We ran harmonic transition-state theory on RPBE//rev-vdW-DF2 on the Al(CH3)3Br* + TiBr3* → Al(CH3)2Br* + Ti(CH3)Br3* step on the (110) surface of Al3Ti with Al termination (remark: the program warned about an electronic state; close to its periodic image, so may depend on the cell's size; the saddle is only one stage's, and another may be higher; DFT didn't follow the whole path) and found that its log10 of the forward rate constant in s⁻¹ at 200 °C, per site at unit coverages is 6.9, its log10 of the forward rate constant in s⁻¹ at 300 °C, per site at unit coverages is 7.7 and its log10 of the forward rate constant in s⁻¹ at 400 °C, per site at unit coverages is 8.2. We ran RPBE on Si-site Ni at the Σ11 symmetric tilt grain boundary with (113) boundary plane and [1-10] tilt axis in fluorite CoSi2 (one segregated atom for every 0.94 nm² of boundary) (remark: not checked against measurements; the fracture surfaces are metastable) and found that its Rice-Wang strengthening energy per solute atom (positive = strengthening, negative = embrittling), solute left at its as-cleaved site is 0.79 eV. When a Br_Ge center in diamond-cubic Ge is calculated with HSE (remark: an unsure finite-size correction; spin-orbit coupling matters here, and is left out; a charge may not be stable; this method missed its lab check), the (2+/1+) defect level above the top of the valence band is 0.09 eV, the (2+/1+) defect level below the bottom of the conduction band is 0.67 eV, the (1+/0) defect level above the top of the valence band is 0.45 eV and the (1+/0) defect level below the bottom of the conduction band is 0.31 eV. When the reaction Hf(OtBu)4 → C16H35HfO4* + H* (by C-H scission; Hf(OtBu)4 = tetrakis(tert-butoxo)hafnium) at a full inhibitor layer of ethanol (bound by EtOH → C2H5O* + ½ H2; 5.7 per nm²) on clean Ru(0001) (in-plane cell area 1.57 nm²) is calculated with rev-vdW-DF2//r2SCAN+rVV10 (remark: not checked against measurements; the inhibitors move aside, over an unknown barrier), the ΔE_TS (vs. separated reactants) is 1.37 eV, the activation energy from the adsorbed state is 2.09 eV, the transition-state destabilization by the inhibitor (positive if raised), inhibited minus uninhibited surface at their respective best sites is 2.91 eV and the reaction energy with the products still adsorbed, referenced to the separated reactants is 1.09 eV. When a free-standing (001) film of 6 cation layers cut from monoclinic (P21/c) HfO2 (with 1 HCl taken up on each face per 26 Å² cell) is calculated with r2SCAN+rVV10 (remark: not checked against measurements; sensitive to the arrangement of H; the k-mesh can miss a band edge), the mean ionization potential (IP) of the top and bottom surfaces is 7.53 eV, the electron affinity E_vac − E_C (avg. of both sides) is 3.24 eV and the calculated band-gap energy (counting any surface states) is 4.29 eV. We ran HSE06 on r2SCAN geometries on an H atom (neighbours Ga at 1.55 Å (which has 3 O), Ga at 2.00 Å (4 O); nearest O at 2.24 and 2.72 Å) at an O vacancy holding one H (charge 0; as H on metal; the missing O was bonded to 3 Ga; nearest metals Ga at 1.9 Å, Ga at 1.9 Å, Ga at 2.5 Å, Ga at 3.3 Å and Ga at 3.3 Å) in In-Ga-Zn oxide (amorphous, 1:3:2 metal atomic ratio) (remark: a learned potential made the glass; this form is never the stable one in HSE06) and found that its s-orbital spin population in the atom's PAW sphere is 0.001 electrons. When one HF molecule in amorphous SiO2 network is calculated with r2SCAN on r2SCAN+rVV10 geometries (remark: not checked against measurements; a learned potential made the glass; in some cells a lower path may be missing, or one of the path's saddles is unconfirmed, so the barrier may be too low), the permeation energy barrier ΔE_perm (top of the easiest pathway through the glass, with the free gas as zero), median value for 5 cells is 0.13 eV and the median diffusion barrier over 5 cells (highest point on the lowest-barrier path through the glass, relative to the lowest-energy site) is 0.48 eV. When dissociative electron ionisation of an isolated CClBr2I molecule into CClBrI⁺, atomic bromine and 2 outgoing electrons is calculated with r2SCAN-D4//ωB97X-D3(BJ), the 0 K thermochemical threshold energy is 9.78 eV. When fcc Al Σ3 (77-5)/(-1 -1 11) [1-10] asymmetric tilt grain boundary is calculated with GGA-PBEsol (remark: the same calculation in r2SCAN missed its lab check), the grain-boundary energy, γ_GB is 0.403 J m-2. We ran r²SCAN on a Zn atom (bonded to 4 O; 2.83 Å from the defect) at an O vacancy (charge 0; the missing O was bonded to 1 In, 1 Ga and 2 Zn; nearest metals In at 1.6 Å, Zn at 1.8 Å, Ga at 2.3 Å, Zn at 2.8 Å and Ga at 3.4 Å) in amorphous InGaZnO4 (cooled at 270 K/ps) (remark: such values missed their lab check; a learned potential made the glass) and found that its ⁶⁷Zn NQCC (C_Q) is 21.7 MHz and its electric-field-gradient (EFG) asymmetry η is 0.42. When t-phase Hf0.5Zr0.5O2 (space group P42/nmc) with 12.5 cation% Ti (fully relaxed, single Hf14Zr14Ti4O64 SQS) is calculated with r2SCAN+rVV10 (remark: the tetragonal cell is distorted, and is tetragonal only on average), the mass density ρ is 7.788 g/cm^3 and the effective polar vibrational mode frequency is 181 cm-1. We ran r²SCAN on Al substituting for Cu at the coincidence interface of Al-terminated θ-CuAl2(001) with O-terminated α-quartz SiO2(0001) (substituting on the most open Cu site, one antisite atom per 1.08 nm², matched at 3:5 surface cells, rotated by 15°, SiO2 strained by 3.5% and -0.4%) (remark: not checked against measurements; an idealized interface, with no sites tried inside the SiO2; the partner has distorted) and found that its segregation energy relative to a substitutional site in bulk CuAl2 (negative = favorable segregation) is -0.23 eV.